Compound  Space group  Theory  Ca 3d partial density of states at the Fermi level per eV per Ca atom  Mn 3d partial density of states at the Fermi level per eV per Mn atom  N 2p partial density of states at the Fermi level per eV per N atom
CaMn3N3  P21/m  DFT-r2SCAN  0.053  0.34  0.17